First-principles data

Calculations on orthorhombic Mo-Ir-Ag-Pt compound Mo₂IrAg₂Pt₃ [Pmm2] with GGA-PBEsol yield a mean density of states in a window of roughly ±0.2 eV centred on EF of 0.926 states/eV per atom, a G_VRH of 81.88 GPa, a Hill-averaged Young's modulus of 222.1 GPa, a VRH Poisson's ratio of 0.356, a polycrystalline longitudinal elastic wave velocity vl of 4.754 km/s and an aggregate shear-wave velocity VS of 2.246 km/s.
Calculations on PtCu [Pm-3m] with r²SCAN yield a mean density of states in a window of roughly ±0.2 eV centred on EF of 1.211 states/eV per atom, an avg. Fermi velocity vF of 3.060 10⁵ m/s and a total-energy difference E − E_Pmmn of -4.95 meV atom⁻¹.